Compound & Case & Method & Remark & Result \\
\hline
α-cristobalite SiO2 cut along the (101) plane and hydroxylated to 4.9 Q³ Si–OH groups per nm² & etch step (*O)3Si(CH3) + HF(g) + H2O(g) → (*O)3SiF + CH4(g) + H2O(g) (HF replacing CH3, with H2O as the proton's relay), 1.63 nm² surface cell & HSE06-D3(BJ)//r²SCAN+rVV10 with a ωB97M-V cluster correction & r2SCAN+rVV10 missed its lab check on barriers; a higher saddle may lie on the way; a lower path may exist; other bonds change too & activation energy from the adsorbed state 2.23 eV; transition-state energy relative to the separated reactants 0.97 eV; transition-state energy relative to the adsorbed products 2.76 eV \\
bare (110) surface of GaAs & etch step CH3F(g) → CH3 (on 1 As) + F (on 1 Ga) (CH3F breaking its C-F bond), 1.35 nm² surface cell & rev-vdW-DF2//r²SCAN+rVV10 & not checked against measurements & activation energy from the adsorbed state 0.65 eV; transition-state energy relative to the separated reactants 0.31 eV; reverse barrier height 1.67 eV; effective barrier (largest energy rise from an earlier to a later state along the pathway) 0.65 eV \\
otherwise clean AlSb(110) surface & reaction H* + H* → H2(g) (recombinative desorption) at two bonded surface atoms (Al-H and Sb-H), 1.61 nm² surface cell & r²SCAN+rVV10 & this method missed its lab check on barriers & activation energy barrier (Ea) 0.97 eV; barrier for the back reaction of the adsorbed products 0.96 eV \\
otherwise H-covered Si(001)-(2×1) with SB steps (rebonded) & reaction Br* + H* → HBr(g) (recombinative desorption) at two neighbouring rebonded atoms at a step's foot (Ge-Br and Ge-H), 4.73 nm² surface cell & RPBE//r²SCAN+rVV10 & r2SCAN+rVV10 missed its lab check on barriers; a state with two lone dangling bonds may have a lower, spin-polarized form; no saddle was found & activation energy barrier (Ea) 2.06 eV \\
a-Hf2Si2O5N2 & reaction Si-O + H2 → Si-H + H-O of one molecule with one Si-O bond, for the bond with the lowest-lying transition state identified & r²SCAN on r²SCAN+rVV10 geometries & barely checked against measurements; a learned potential made the glass; probably about 0.2 eV too low, to judge by coupled cluster on molecules; the search is unsure in glasses with a metal; the attacked bond doesn't fully break; a higher saddle may lie on the way; includes the molecule's move from another atom, where it may react more easily & ETS − E(lowest state of the molecule beside the bond) 0.83 eV \\
bare RuAl(110) surface & etch step CH3Cl(g) → CH3 (on 1 Al and 2 Ru) + Cl (on 2 Ru) (CH3Cl breaking its C-Cl bond), 1.00 nm² surface cell & r²SCAN+rVV10 & not checked against measurements; r2SCAN+rVV10's magnetism here may be an artefact & activation energy from the adsorbed state 0.75 eV; transition-state energy relative to the separated reactants -0.05 eV \\
NH2/NH-terminated β-Si3N4(0001) (6.0 NH2/nm², 6.0 NH/nm²) & etch step (*N)SiF3 + SF4(g) → *N(SF3) + SiF4(g) (SF4 breaking the last Si-N back bond; once the site has reacted with 2 HF; the site also has a dative bond), 1.50 nm² surface cell & RPBE//r²SCAN+rVV10 & r2SCAN+rVV10 missed its lab check on barriers; a higher saddle may lie on the way; other bonds change too; the reference surface relaxed to a lower form; the saddle covers only a later part of the step & activation energy from the adsorbed state 2.12 eV; transition-state energy relative to the separated reactants 2.13 eV \\
clean Si(001)-(2×1) surface & reaction B(CH3)3(g) → B(CH3)2* + CH3* (dissociative adsorption; the two halves go to the two atoms of one dimer) at whichever two nearby dimer atoms give the lowest path (bare Si and bare Si), 2.36 nm² supercell & HSE06-D3(BJ)//r²SCAN+rVV10 & r2SCAN+rVV10 missed its lab check on barriers & activation energy from the adsorbed state 0.20 eV; transition-state energy relative to the separated reactants -0.49 eV; activation barrier for the reverse reaction 1.70 eV; effective barrier (largest climb from any state to a later one along the reaction path) 0.20 eV \\
(111) surface of germanium with every outermost atom terminated by a single hydrogen atom & etch step (*Ge)GeF3 + HF(g) + NH3(g) → *GeH + GeF4(g) + NH3(g) (HF breaking the last Ge-Ge back bond, with NH3 as the proton's relay; once the site has reacted with 2 HF), 1.25 nm² surface cell & HSE06-D3(BJ)//r²SCAN+rVV10 with a ωB97M-V cluster correction & r2SCAN+rVV10 missed its lab check on barriers; a higher saddle may lie on the way; a lower path may exist; the saddle covers only a later part of the step & activation energy from the adsorbed state 1.51 eV; transition-state energy relative to the separated reactants 0.50 eV \\
InAs(110) clean surface & reaction Ga(C2H5)3(g) → Ga(C2H5)2* + C2H5* (dissociative adsorption; Ga(C2H5)2 goes to the As atom and C2H5 to the In atom) at two bonded surface atoms (bare In and bare As), 1.57 nm² surface cell & RPBE//r²SCAN+rVV10 & r2SCAN+rVV10 missed its lab check on barriers; a higher saddle may lie on the way; a lower path may exist & activation energy from the adsorbed state 0.50 eV; transition-state energy relative to the separated reactants 0.66 eV; activation energy of the reverse reaction 0.54 eV; overall reaction barrier, maximum energy rise from any state to a subsequent state 0.66 eV \\
(110) surface of MgF2 & ligand transfer F* + SOCl2 → Cl* + SOFCl, which hands Cl to a top Mg atom (originally bonded to 5 F), 1.58 nm² surface cell & r²SCAN+rVV10 & this method missed its lab check on barriers; a lower path may exist & activation energy from the adsorbed state 1.18 eV; transition-state energy relative to the separated reactants 0.03 eV; ETS − E_products(ads) 0.08 eV \\
adsorbate-free W(110) & reaction Et* → CH2=CH2* + H* (ligand's decomposition on a metal; following C2H6 → Et* + H), 1.13 nm² surface cell & RPBE//r²SCAN+rVV10 & - & activation energy barrier (Ea) 0.31 eV; activation energy of the reverse reaction 0.65 eV \\
clean r-SnO2(110) & reaction Hf(NMe2)4 → Hf(NMe2)3* + NMe2* (dissociative adsorption), 1.29 nm² surface cell & r²SCAN+rVV10 & this method missed its lab check on barriers; a higher saddle may lie on the way; an electron probably moves on adsorption; charge probably enters the slab's conduction band, so it's sensitive to the k-mesh and method; its electronic state is in doubt; sensitive to the slab's thickness; the saddle covers only a later part of the step; the surface has already gained unpaired spins & activation energy from the adsorbed state 1.02 eV \\
(100) surface of LiF & ligand transfer F* + SiHCl(CH3)2 → Cl* + SiHF(CH3)2, which hands Cl to a top Li atom (originally bonded to 5 F), 1.18 nm² surface cell & ωB97M-V//r²SCAN+rVV10 & r2SCAN+rVV10 missed its lab check on barriers; the saddle covers only part of the step & activation energy from the adsorbed state 0.97 eV; transition-state energy relative to the separated reactants 0.60 eV; ETS − E_products(ads) 0.14 eV \\
hydroxylated wurtzite ZnO(0001), with 5.6 bridging OH per nm² & reaction OH* + EtOH → OEt* + H2O (surface group's replacement), 1.08 nm² cell & ωB97M-V//r²SCAN+rVV10 & not checked against measurements; a barrierless path may exist; a higher saddle may lie on the way; a lower path may exist; the polar slab has an unscreened field; the product isn't quite the equation's; the saddle covers only a later part of the step & barrier height with respect to the start of the path 0.10 eV; transition-state energy relative to the separated reactants -1.10 eV; overall reaction barrier, maximum energy rise from any state to a subsequent state, including product desorption 1.08 eV \\
a-MgSiO3 & reaction Mg-O + NH3 → Mg-NH2 + H-O of one molecule with one Mg-O bond, for cleavage of one typical Mg–O bond of length 2.09 Å, Mg center bound to 5 O, departing O bound to 1 Si and 3 Mg, angles at O of 91°, 95° and 104° to the bond & PBE0-D3(BJ) on r²SCAN+rVV10 geometries & barely checked against measurements; a learned potential made the glass; other bonds change too; probably about 0.2 eV too low, to judge by coupled cluster on molecules; the search is unsure in glasses with a metal; includes the molecule's move from another atom, where it may react more easily; a higher saddle may lie on the way & ETS − E(lowest state of the molecule beside the bond) 0.55 eV \\
hydroxylated α-Al2O3(0001) with 15.3 bridging OH/nm² & reaction (O)2AlMe* + H2O → (O)2Al(OH)* + CH4 (co-reactant's ligand exchange; following O-H* + AlMe3 → O-AlMe2* + CH4 and then O-H* + O-AlMe2* → (O)2AlMe* + CH4; the grafted Al is bonded to two O and one OH of the surface), 1.37 nm² surface cell & HSE06-D3(BJ)//r²SCAN+rVV10 & r2SCAN+rVV10 missed its lab check on barriers & activation energy from the adsorbed state 1.23 eV; transition-state energy relative to the separated reactants 0.57 eV; barrier for the back reaction of the adsorbed products 2.21 eV \\
a-Zr2Al2O7 & reaction Zr-O + NH3 → Zr-NH2 + H-O of one molecule with one Zr-O bond, at one representative 2.17 Å Zr–O bond, attacked Zr coordinated by 8 O, leaving O by 1 Al and 2 Zr at 97° and 112° to that bond & PBE0-D3(BJ) on r²SCAN+rVV10 geometries & barely checked against measurements; a learned potential made the glass; other bonds change too; probably about 0.2 eV too low, to judge by coupled cluster on molecules; the search is unsure in glasses with a metal; includes the molecule's move from another atom, where it may react more easily; the attacked bond doesn't fully break & ETS − E(lowest state of the molecule beside the bond) 2.57 eV \\
bare (110) surface of GaSb & etch step *SbH2 + *SbH → *Sb + SbH3(g) (SbH3 forming from SbH2 and a neighbouring SbH; once the site has reacted with 3 HBr), 1.58 nm² surface cell & r²SCAN+rVV10 & not checked against measurements; the initial surface may have a lower form; the path doesn't form the gaseous product & activation energy barrier 1.47 eV \\
3C-SiC(001)-2×1:H & reaction H* + H* → H2(g) (recombinative desorption) at the two atoms of one dimer (Si-H and Si-H), 1.52 nm² surface cell & HSE06-D3(BJ)//r²SCAN+rVV10 & r2SCAN+rVV10 missed its lab check on barriers; a higher saddle may lie on the way; other bonds change too & activation energy barrier (Ea) 3.58 eV; barrier for the back reaction of the adsorbed products 0.45 eV \\
(111) surface of SrF2 & ligand transfer F* + Hacac → acac* + HF, which hands acac to a top Sr atom (originally bonded to 7 F), 1.29 nm² surface cell & r²SCAN+rVV10 & this method missed its lab check on barriers; a lower path may exist; the saddle may be that of another motion & activation energy from the adsorbed state 0.93 eV; transition-state energy relative to the separated reactants 0.03 eV; ETS − E_products(ads) 0.12 eV; overall activation energy with desorption included, taken as the largest climb from any state to a later one 1.30 eV \\
fluorinated In2O3(111) surface of the bixbyite phase at a F coverage of 3.4 nm⁻² & ligand transfer F* + SiCl4 → Cl* + SiFCl3, which hands Cl to a top In atom (originally bonded to 3 O and 3 F), 1.78 nm² surface cell & r²SCAN+rVV10 & this method missed its lab check on barriers; the reagent may bind far more strongly at the surface's O & activation energy from the adsorbed state 0.76 eV; overall activation energy with desorption included, taken as the largest climb from any state to a later one 0.76 eV \\
hydrogenated amorphous silicon, with 10% H (modelled as H12Si108) & reaction Si-H + HBr → Si-Br + H2 of one molecule with one Si-H bond, at one 1.5 Å bond picked as typical, with the attacked Si bonded to H at 1.50, Si at 2.38, Si at 2.39 and Si at 2.41 Å, and the leaving H to 1 Si & rev-vdW-DF2 on r²SCAN+rVV10 geometries & barely checked against measurements; a learned potential made the glass; probably about 0.2 eV too low, to judge by coupled cluster on molecules & ETS − E(lowest state of the molecule beside the bond) 0.01 eV \\
adsorbate-free Co(0001) & reaction AlCl3 → AlCl2* + Cl* (dissociative adsorption), 0.84 nm² surface cell & RPBE//r²SCAN+rVV10 & r2SCAN+rVV10 missed its lab check on barriers; a barrierless path may exist; a higher saddle may lie on the way; the saddle covers only a later part of the step; the saddle may be that of another motion & barrier height with respect to the start of the path 0.10 eV; transition-state energy relative to the separated reactants -0.61 eV \\